Compound	Symmetry	System	Functional	Work function φ [eV]
PtSc6Se2	P-62m, no. 189	(10-10) surface, 6.5 Å thick film	MS-B86bl	3.01
Ga2Ti2Hf	P4/mbm, no. 127	(100) surface, 10.8 Å thick film	WC	3.97
SnInCu2	Pmmn, no. 59	(001) surface, 14.3 Å thick film	GGA-PBEsol	3.98
Y3ScIr4	P4/mmm	(110) surface, 6.9 Å film	GGA-PBEsol	3.95